First-principles data

tetragonal strontium titanate, V_Sr defect, charge -1, spin 1/2, about C1 symmetry, nucleus: Sr with 12 O at 2.55 to 3.03 Å, 3.03 Å from the atom with the most spin
functional: PBEsol on HSE06 geometries
remark: this charge is never the stable one; some of the distortion may be the host's own; the isotropic part lacks core polarization
strontium-87 Fermi-contact hyperfine coupling: 1.89 MHz
⁸⁷Sr anisotropic hyperfine coupling b (A∥ = a + 2b): 0.04 MHz